Calculated properties

* (101)-oriented alpha-cristobalite SiO2 with 4.9 Q3 Si-OH surface sites per nm², band of the Hf-O stretch of OH bonded to Hf (mixed with the bend of OH bonded to Hf; one mode per cell) at the reacting site after the step Hf-O-H* + SiMe3(NMe2) → Hf-O-SiMe3* + HNMe2 (earlier: HfCl4 binds at O-H and loses Cl as HCl, then H2O replaces the grafted group's Cl with OH, releasing HCl (three times)), 1.6 nm² per periodic cell: rev-vdW-DF2 (remark: such values missed their lab check in r2SCAN+rVV10; another conformer than in r2SCAN+rVV10; the product may have lower forms) harm. freq. 607 cm-1